First-principles data

BaMn2Sb2 [I4/mmm, No. 139], uniaxial strain ∥ [100]: +2%
functional: MACE-MPA-0 (machine-learned potential)
remark: not the ground state
average volume per atom: 26.4 Å³ per atom